First-principles data

Formula & Space group & System & Functional & Cross-section σ at the first aluminum K-edge NEXAFS peak with a full 1s hole [Mb] \\
\hline
tetragonal TiNb$_{2}$Mn$_{4}$Al & P4/mmm, no. 123 & element: Al, hole: whole & r²SCAN, with a whole hole & 0.261 \\
trigonal NbV$_{3}$Cr$_{4}$Al$_{4}$ & P$\bar{3}$m1, no. 164 & element: Al, hole: whole & r²SCAN, with a whole hole & 0.240 \\
tetragonal VCr$_{3}$Al$_{2}$ & P4mm, no. 99 & element: Al, hole: whole & r²SCAN, with a whole hole & 0.244 \\